Simulation summary

When a Tc dopant on a Ga site in gallium nitride (GaN) (charge +1, spin 1/2, about Cs symmetry, nucleus: Ga with 4 N at 1.94 to 1.98 Å, 3.26 Å from the atom with the most spin) is calculated with PBEsol on HSE06 geometries, the quadrupole coupling eQVzz/h of ⁶⁹Ga is 11.6 MHz and the net spin on the atom (in its Voronoi cell) is 0.009 electrons. We ran optB88-vdW on rev-vdW-DF2 geometries on an ordered monolayer of the amine C4H11N (R-NH2 → RNH2*, R = butyl) on bare Nb(110) (3.72 molecules per nm², 2 per cell) (remark: not checked against measurements) and found that its reaction energy per molecule (from the uncoated surface and the gas, negative if favourable) is -1.36 eV.